DFT results

According to mBEEF, cubic As1 Ba2 Lu1 O6 (space group #225) has a formation energy of -2.85 eV atom⁻¹.
At the r2SCAN meta-GGA level, orthorhombic Ni5 Sn1 (space group #65) shows a formation energy of -0.04 eV atom⁻¹.
At the HSE06 hybrid DFT level, SnSi6C (space group P3m1) shows a formation energy of 0.45 eV atom⁻¹.
According to r2SCAN meta-GGA, Na2ScInI6 (space group R3) has a formation energy of -1.39 eV atom⁻¹.
At the r2SCAN+rVV10 level, monoclinic Al1 Ca1 Ni3 Zn1 (space group #10) shows a formation energy of -0.32 eV atom⁻¹.
According to DFT (PBEsol), tetragonal ordered Mg0.2Cd0.8S (space group #119) has a formation energy of -0.80 eV atom⁻¹.
At the DFT (PBEsol) level, tetragonal F5 Fr1 Ge2 (space group #139) shows a formation energy of -2.12 eV atom⁻¹.
According to r2SCAN meta-GGA, tetragonal Ag1 Pd1 Y2 (space group #123) has a formation energy of -0.62 eV atom⁻¹.
According to DFT (PBEsol), monoclinic ordered Ga0.2Al0.8As (space group #8) has a formation energy of -0.41 eV atom⁻¹.
According to DFT (PBEsol), tetragonal Ag2 La1 Si2 (space group #123) has a formation energy of -0.48 eV atom⁻¹.
According to DFT (PBEsol), hexagonal As1 O4 Rb3 (space group #173) has a formation energy of -1.67 eV atom⁻¹. Experimentally, As1 O4 Rb3 (phase not stated) has a formation enthalpy of -1669 kJ/mol (single crystal, 298.15 K).
According to DFT-LDA, tetragonal Ba1 Ga1 Sc1 Te4 (space group #111) (remark: doubtful: it includes the strain energy of another functional's geometry) has a formation energy of -0.96 eV atom⁻¹.
At the HSE06 hybrid DFT level, C15 Laves phase BaPd2 (remark: doubtful: it includes the strain energy of another functional's geometry) shows a formation energy of -0.76 eV atom⁻¹.
At the DFT (PBEsol) level, ZnLa2VO6 (space group R-3) shows a formation energy of -2.82 eV atom⁻¹.
At the PET-OMAD-S (machine-learned potential) level, tetragonal La2 N1 Sn1 Y1 (space group #123) shows a formation energy of -1.03 eV atom⁻¹.
At the PET-MAD-S 1.6 (machine-learned potential) level, triclinic Bi1 Br1 Cl5 In1 Rb2 (space group #1) shows a formation energy of -1.58 eV atom⁻¹.
At the DFT (PBEsol) level, trigonal P2 Pd2 Zr1 (space group #164) shows a formation energy of -0.90 eV atom⁻¹.
At the PET-OMat-S (machine-learned potential) level, tetragonal Al1 Ga6 Sb7 (space group #119) shows a formation energy of -0.14 eV atom⁻¹.
According to DFT-LDA, orthorhombic Ir1 Ni1 Rh1 Ta1 (space group #47) has a formation energy of -0.55 eV atom⁻¹.
According to HSE06+D3(BJ), rhombohedral Br6 Ti1 Y1 (space group #146) (remark: doubtful: it includes the strain energy of another functional's geometry) has a formation energy of -1.98 eV atom⁻¹.
According to SevenNet-0 (machine-learned potential), tetragonal Bi1 O2 Sc2 (space group #139) has a formation energy of -2.54 eV atom⁻¹.
According to DFT (PBEsol), tetragonal Ir1 Ni1 W2 (space group #123) has a formation energy of -0.12 eV atom⁻¹.
According to r2SCAN meta-GGA, trigonal Cs1 Li1 O2 Zn1 (space group #156) has a formation energy of -1.58 eV atom⁻¹.
According to PET-OMat-S+D3(BJ) (machine-learned potential), trigonal Br6 V1 Zr1 (space group #162) has a formation energy of -1.46 eV atom⁻¹.